Simulation summary

PbGe$_2$SiO$_8$ (space group P3m1) / AM05 / mean electron effective mass: 0.38 m_e
beta-GaAlO$_3$ (space group C2/m), +3% uniaxial strain along [010] / DFT (PBE) / mean electron effective mass: 0.30 m_e
In$_2$GeSiO$_7$ (space group Cm), +3.6% biaxial strain in the (001) plane, other dimensions held / PBE+D3 / mean electron effective mass: 0.26 m_e
MgZn3Se4 (space group P3m1) / GLLB-SC / mean electron effective mass: 0.14 m_e
BaPbHf$_2$O$_6$ (space group P4/mmm) / DFT (PBE) (remark: doubtful) / mean electron effective mass: 0.83 m_e
NaAgH$_2$S$_2$ (space group Pccm) / DFT (PBE) / mean electron effective mass: 0.32 m_e
Ge3Si3N8 (space group R3), +1.5% shear strain between [0001] and [11-20] / AM05 / mean electron effective mass: 0.40 m_e
ScYAl$_2$O$_6$ (space group P-3m1) / GLLB-SC / mean electron effective mass: 0.47 m_e
ordered Cs$_{0.5}$Rb$_{0.5}$Cl$_{0.5}$I$_{0.5}$ (space group P4mm), -3.6% biaxial strain in the (001) plane / DFT (PBEsol) / mean electron effective mass: 0.38 m_e
SnC$_2$O$_6$ (space group C222) / PBEsol+D3(BJ) / mean electron effective mass: 0.59 m_e
tetragonal lanthanum oxychloride, +4.5% biaxial strain in the (100) plane / PBEsol+D3(BJ) / mean electron effective mass: 1.10 m_e
NaCl-type rubidium hydride / DFT (PBEsol) / mean electron effective mass: 0.46 m_e